Crystal	Symmetry	Method	Result
Y3Ru3Zn8	Immm, orthorhombic	r²SCAN	color coordinate L* 83; a* value -1; CIELAB yellow-blue coordinate b* 4; CIELAB chroma C* 4
CuMg6ZnO8	P4/mmm	r2SCAN+U	minimum Cu–O interatomic distance 2.05 Å; minimum Mg–O interatomic distance 2.06 Å; minimum Zn–O interatomic distance 2.12 Å
BeTe	R-3m, rhombohedral	r2SCAN+rVV10	electron density-of-states effective mass 1.3 m_e; N_C (300 K) 3.8e+19 cm^-3; energy separation to the next conduction band 0.36 eV; m_h* 0.51 m_e; valence band DOS mass 1.5 m_e; effective valence band density of states (300 K) 4.6e+19 cm^-3
SrGa2Al4	Cmmm, orthorhombic	r²SCAN	minimum Ga–Al interatomic distance 2.63 Å; d_NN(Ga–Ga) 2.63 Å; minimum Sr–Ga interatomic distance 3.30 Å
LiBi2PdO6	R3, rhombohedral	r²SCAN	net spin moment 0.00 μ_B/atom
BaMn2Se3	Cmcm	HSE06	computed bandgap 2.09 eV
BaOsO4I	C2/m, monoclinic	r2SCAN+rVV10	minimum Os–O interatomic distance 1.74 Å; minimum Ba–O interatomic distance 2.67 Å; minimum Ba–I interatomic distance 3.52 Å
Zr2VPtN	P4/mmm	r²SCAN	V_zz(Zr) -11.4 ×10²¹ V/m²; asymmetry parameter of the electric field gradient at Zr 0.14; magnitude of the Zr quadrupole coupling constant 48.6 MHz; highest NQR transition frequency for Zr 14.5 MHz; V_zz(V) -10.4 ×10²¹ V/m²; asymmetry parameter of the electric field gradient at V 0.00
TiPt2Ga2	Pmmn, orthorhombic	r²SCAN	average Ti Bader charge 1.59 e; average Pt Bader charge -1.38 e; average Ga Bader charge 0.59 e
Ca2Zn15Al2	R-3m, rhombohedral	r²SCAN	interband ε_2 at 0.5 eV 127; interband ε_2 at 0.75 eV 75; interband ε_2 at 1 eV 49; interband ε_2 at 1.25 eV 44; interband ε_2 at 1.5 eV 41; interband ε_2 at 2 eV 41
Hf6Ni7Al16	Fm-3m	r²SCAN	stiffness matrix element C11 267 GPa; stiffness matrix element C12 85.8 GPa; stiffness matrix element C44 117 GPa
CsGaS2-mC16	C2/c	HSE06	computed direct gap E_g^dir 4.43 eV; computed energy gap including spin-orbit interaction 4.42 eV